At the r2SCAN level, LiVPt6 (P4/mmm, No. 123) shows a resistivity–mean free path product along the worst axis of 14.5 ×10⁻¹⁶ Ω m².
At the r2SCAN+U shifted to the HSE06 gap level, NaMo2(PO4)3 (C2, No. 5) shows a n_∞ of 1.85, a high-frequency dielectric constant of 3.42, a n(589 nm) of 1.95, a long-wavelength Δn of 0.078, a birefringence Δn at 589 nm of 0.294 and a direct absorption edge (α = 1 μm⁻¹) of 1.95 eV.
At the r2SCAN+U level, Gd2Ni2O5 (P4/mmm, No. 123) shows a splitting between the top valence band and the next same-spin band of 0.01 eV.
At the r2SCAN level, ScFeRh2Sb2 (Pmn21, No. 31) shows a magnetic moment per atom of 0.5 μ_B/atom.
At the HSE06 level, Bi2ScIrO8 (Cmmm, No. 65) shows a highest Ir on-site moment magnitude within atom-centered spheres of 0.54 μB and a highest O on-site moment magnitude within atom-centered spheres of 0.11 μB.
According to HSE06, Li2ZnMn3O8 (P213) has a computed bandgap energy of 3.5 eV.
According to HSE06, MnAs2Te4 (C2/m) has a computed bandgap energy of 0.9 eV.
At the r2SCAN shifted to the HSE06 gap level, PtSO4 (platinum(II) sulfate) (P42/m, No. 84) shows a n_o(589 nm) of 1.87 and a refractive index n in the crystallographic c direction at λ = 589 nm of 1.99.